First-principles data

Q: What does r2SCAN give for the (0 0 1) monoclinic BLiO<sub>8</sub>S<sub>2</sub> surface (space group No. 7) (top layer a half layer of O, then a half layer of O and S, from the bulk band edges)?
A: The E<sub>vac</sub> − E<sub>CBM</sub> is 2.58 eV.

Task: estimate the HSE06 result for the (01-18) surface of SiAsSe3 (space group R-3) (ending in Se over Se, As (out of SiAs), Si (out of SiAs), Se, Se and Se, from the bulk band edges).
Answer: E<sub>vac</sub> − E<sub>CBM</sub> 3.79 eV